Tm-Ru-Al compound TmRu2Al in Fm-3m, element: Al by DFT-r2SCAN -> avg. screening shift (Al 2p3/2) 0.41 eV
YAl2Si2 (yttrium aluminum silicide) in P-3m1, element: Al by DFT-r2SCAN -> avg. screening shift (Al 2p3/2) 0.08 eV
Tm-Ir-Al compound Tm2Ir3Al in P63/mmc, element: Al by DFT-r2SCAN -> avg. screening shift (Al 2p3/2) 0.37 eV